Calculated properties

When Cr₂B₅(011̄3) surface [P3̄m1, #164] is calculated with r²SCAN, the surface energy is 2.50 J/m2.
When GaInAsP(012) surface [I2₁2₁2₁, #24] is calculated with r²SCAN, the surface energy is 0.70 J/m2.
When AuBeAgSiTe₄(100) surface [I4̄, #82] is calculated with r²SCAN, the surface energy is 0.44 J/m2.
We ran r2SCAN+rVV10 on SbClF₆(110) surface [C2/m, #12] and found that its surface energy is 0.19 J/m2.